First-principles data

* ordered Ge0.125Si0.875 in R3, neutral vacant Si site (site 1 of 3), 32-atom cell: DFT-PBEsol mean outward shift of the defect site's first shell of neighbours -0.410 Å, largest shift of a host atom 1.049 Å
* ScCu2InO4 in P-3m1, neutral vacant Sc site, 32-atom cell: DFT-PBEsol mean outward shift of the defect site's first shell of neighbours 0.224 Å, largest shift of a host atom 0.240 Å
* ordered Ge0.1Si0.9 in R3m, neutral vacant Si site (site 7 of 9), 40-atom cell: DFT-PBEsol mean outward shift of the defect site's first shell of neighbours -0.567 Å, largest shift of a host atom 1.919 Å
* WReO6 in P4/mmm, neutral vacant Re site, 32-atom cell: DFT-PBE mean outward shift of the defect site's first shell of neighbours 0.066 Å, largest shift of a host atom 0.231 Å